Compound, Case, Theory, Remark, Result
low-density a-InGaZnO4 (ρ = 5.53 g/cm³), "O atom (bonded to 3 In and 1 Ga; 3.44 Å from the defect) at an O vacancy (charge +2; the missing O was bonded to 3 In; nearest metals In at 2.3 Å, In at 2.4 Å, In at 3.0 Å, Ga at 3.5 Å and In at 3.6 Å)", HSE06 on r²SCAN geometries, such values missed their lab check; a learned potential made the glass; includes a lasting rearrangement of the glass, electric quadrupole coupling constant C_Q of the O-17 nucleus -3.05 MHz
non-crystalline In–Ga–Zn oxide with [In]:[Ga]:[Zn] = 1:1:4, "O atom (bonded to 1 In, 1 Ga and 1 Zn; 3.68 Å from the defect) at interstitial H (charge +1; as a hydroxyl; nearest metals Zn at 2.3 Å, Ga at 2.5 Å, Zn at 2.5 Å, In at 2.6 Å and Zn at 2.9 Å)", r²SCAN, such values missed their lab check; a learned potential made the glass; includes a lasting rearrangement of the glass, electric quadrupole coupling constant C_Q of the O-17 nucleus 5.04 MHz; electric field gradient asymmetry parameter 0.82
amorphous In-Ga-Zn oxide (In:Ga:Zn = 4:2:3), "O atom (bonded to 2 In and 1 Zn; 4.00 Å from the defect) at interstitial H (charge -1; as a hydroxyl; nearest metals In at 2.3 Å, Zn at 2.5 Å, In at 2.6 Å, Zn at 2.8 Å and In at 2.9 Å)", HSE06 on r²SCAN geometries, "such values missed their lab check; a learned potential made the glass; metals trap two of the electrons, and in HSE06 such forms are almost never as stable as charge +1; includes a lasting rearrangement of the glass", electric quadrupole coupling constant C_Q of the O-17 nucleus -2.73 MHz
non-crystalline In–Ga–Zn oxide with [In]:[Ga]:[Zn] = 4:1:1, "O atom (bonded to 1 In and 2 Ga at 1.88 to 2.30 Å), pristine, quenched model 1", LAK on r²SCAN geometries, such values missed their lab check; a learned potential made the glass, electric quadrupole coupling constant C_Q of the O-17 nucleus 3.71 MHz